DFT results

Task: estimate the r2SCAN-L result for Ti3Ru [P4/mmm].
Answer: density of states within about 0.2 eV of the Fermi level 1.263 states/eV per atom and mean Fermi velocity 2.714 10⁵ m/s

Task: estimate the PBEsol result for the (100) facet of V₇Pt [I4/mmm, no. 139] (film 10.5 angstroms in thickness).
Answer: density of states within about 0.2 eV of the Fermi level 1.021 states/eV per atom

Task: estimate the PBEsol result for the (110) facet of CaYAuAg [F4̄3m, no. 216] (film 5.0 angstroms in thickness).
Answer: density of states within about 0.2 eV of the Fermi level 0.972 states/eV per atom

Task: estimate the PBEsol result for a (110)-cut slab of RuPtP (t ≈ 8 Å, outermost Pt atoms replaced with Au).
Answer: density of states within about 0.2 eV of the Fermi level 0.574 states/eV per atom

Task: estimate the PBEsol result for the (311) facet of IrPt₃ [Pm3̄m, no. 221] (film 11.7 angstroms in thickness).
Answer: density of states within about 0.2 eV of the Fermi level 1.462 states/eV per atom

Q: What does PBEsol give for the (010) surface of Nb5Cr [Cmmm] (6.7 Å film) (remark: doubtful)?
A: The density of states within about 0.2 eV of the Fermi level is 1.249 states/eV per atom.

Q: What does PBEsol give for the (11-20) surface of TaV3Ga2C2 [P3m1] (4.4 Å film)?
A: The density of states within about 0.2 eV of the Fermi level is 0.608 states/eV per atom.

Task: estimate the r2SCAN result for LiRuO3 [R3c].
Answer: density of states within about 0.2 eV of the Fermi level 0.570 states/eV per atom

Q: What does LDA give for the (101̄0) facet of Mg₃PtAl₃Ge₂ [P6̄2m, no. 189] (film 17.5 angstroms in thickness)?
A: The density of states within about 0.2 eV of the Fermi level is 0.254 states/eV per atom.

Task: estimate the PBEsol result for the (110) facet of PtAu₄Cu₅ [P4/mmm, no. 123] (film 7.9 angstroms in thickness) (remark: doubtful).
Answer: density of states within about 0.2 eV of the Fermi level 0.375 states/eV per atom

Task: estimate the HSE12s result for the (112̄0) facet of Nb₂CSb [R3̄m, no. 166] (film 11.4 angstroms in thickness).
Answer: density of states within about 0.2 eV of the Fermi level 0.524 states/eV per atom

Q: What does r2SCAN give for a (100)-cut slab of Hf₂TaSi₂ (film thickness ~14 Å, plane indexed on the ordered lattice, Ti replacing the outermost Hf atoms)?
A: The density of states within about 0.2 eV of the Fermi level is 0.526 states/eV per atom, the spin polarisation near the Fermi level is 5.70 % and the largest spin moment on one atom is 0.495 μB.